Simulation summary

When deposition of molybdenum on Mo(110) by thermal ALD cycles of MoOF₄/AlH₃(N(CH₃)₃) (doses: 10 Pa for 2 s then 100 Pa for 10 s, with 5 s purges) is calculated with a mean-field microkinetic model on rev-vdW-DF2 (worse than guessing on published processes) (remark: this model missed its lab check; some by-products' volatility is assumed; saturation is unsure, as dense layers rebuild the surface; by-products leave only because the model's crowding weakens their binding; the cycles deposit an excess of the co-reactant's metal, with solid Al2O3 favoured; the co-reactant alone keeps depositing its own metal; not yet steady), the net Mo growth per cycle (400 °C) is 0.070 atoms/nm². When the reaction SnCl2(g) + H* → SnHCl2* (insertion in a surface bond) at a surface Ge atom on hydrogen-terminated Ge(111) surface (surface supercell of 1.25 nm²) is calculated with RPBE//r2SCAN+rVV10 (remark: not checked against measurements), the activation barrier (from the adsorbed state) is 1.42 eV, the transition-state energy (relative to the separated reactants) is 1.46 eV, the reverse barrier is 1.28 eV and the overall barrier (largest rise from any state to a later one) is 1.46 eV. When the removal of one surface atom as CCl2(g) on initially bare diamond(100), with symmetric dimers (2×1), after adsorbing 15.8 Cl per nm² (1.01 nm² cell) is calculated with HSE06//r2SCAN+rVV10 (remark: not checked against measurements; a rebuilt layer, which a real surface needn't reach; an upper bound; r2SCAN+rVV10's magnetism here may be an artefact), the removal energy (at the easiest site found, with any ligands taken from the surface) is 5.96 eV. When the gas-phase oxidative addition RuCl2(CO)2 + HI → RuHCl2I(CO)2 is calculated with r2SCAN-D4 on a saddle from the learned potential OrbMol-v2 (remark: not checked against measurements; DFT didn't confirm this saddle), the transition-state electronic energy relative to the separated reactants (singlet path, step 2 of 2) is 34.5 kJ/mol.